1. Ca$_{8}$Mg$_{2}$Rh (space group C2/m, no. 12), (001)-oriented surface, 20.1 Å thick film: DFT (PBEsol) surface energy 0.54 J/m2
2. CdIn$_{4}$As$_{4}$Se (space group R3m, no. 160), (11-20)-oriented surface, 4.3 Å thick film: DFT (LDA) (remark: doubtful: it includes the strain energy of another functional's geometry) surface energy 0.50 J/m2
3. InSbSe$_{3}$ (space group Pnma, no. 62), (100)-oriented surface, 5.0 Å thick film: DFT (LDA) (remark: doubtful: it includes the strain energy of another functional's geometry) surface energy 0.38 J/m2
4. GaBN$_{2}$ (space group P3m1, no. 156), (11-20)-oriented surface, 7.2 Å thick film: DFT (PBEsol) surface energy 0.74 J/m2
5. AgAl3 (space group P4/nmm), (101) surface, 11.3 Å film: EAM (force field) surface energy 1.08 J/m2
6. Zr$_{6}$NO$_{2}$ (space group Pnnm, no. 58), (001)-oriented surface, 14.6 Å thick film: MACE-MPA-0 (machine-learned potential) surface energy 1.53 J/m2
7. PdAu3Sn6 (space group P3m1), (11-20) surface, 4.5 Å film: DFT (PBEsol) surface energy 0.68 J/m2
8. ordered InP$_{0.5}$As$_{0.5}$ (space group Pca2$_{1}$, no. 29), (100)-oriented surface, 10.9 Å thick film: DFT (r2SCAN) surface energy 0.53 J/m2
9. ZrGa$_{2}$ (space group Cmmm, no. 65), (010)-oriented surface, 12.8 Å thick film: DFT (PBEsol) surface energy 1.38 J/m2
10. NaCl-type americium phosphide, (110)-oriented surface, 8.0 Å thick film: DFT (r2SCAN) surface energy 1.30 J/m2
11. aragonite calcium carbonate (space group Pnma, no. 62), (001)-oriented surface, 11.9 Å thick film: DFT (PBEsol) surface energy 0.64 J/m2; vs experiment: CaCO3 (R-3c): surface energy 0.23 J/m² (single crystal, solid-vapour)
12. YNbSi (space group P4/nmm, no. 129), (100)-oriented surface, 7.9 Å thick film: MACE-MPA-0 (machine-learned potential) surface energy 1.56 J/m2
13. MgHg$_{2}$SSe$_{2}$ (space group Cmc2$_{1}$, no. 36), (100)-oriented surface, 12.7 Å thick film: r2SCAN+SOC (remark: doubtful: it includes the strain energy of another functional's geometry) surface energy 0.18 J/m2
14. CrB-type tantalum monoboride, (100)-oriented surface, 6.5 Å thick film: PET-OMat-S (machine-learned potential) surface energy 3.85 J/m2
15. Sc$_{6}$NiZn$_{5}$ (space group Cmmm, no. 65), (010)-oriented surface, 20.8 Å thick film: HISS (remark: doubtful: it includes the strain energy of another functional's geometry) surface energy 1.52 J/m2
16. IrGaAl$_{4}$ (space group I4$_{1}$/amd, no. 141), (010)-oriented surface, 10.5 Å thick film: hybrid DFT (HSE06) (remark: doubtful: it includes the strain energy of another functional's geometry) surface energy 1.41 J/m2